According to DD-PBE0 on HSE06 geometries, the O_N–Li_Ga pair in wurtzite gallium nitride (#186) (q = +1, S = 1, approximate C1 symmetry) has a spin population summed over all Ga atoms of -0.03 electrons, a spin population summed over all Li atoms of 0.06 electrons, a spin population summed over all N atoms of 1.97 electrons and a spin population summed over all O atoms of 0.01 electrons.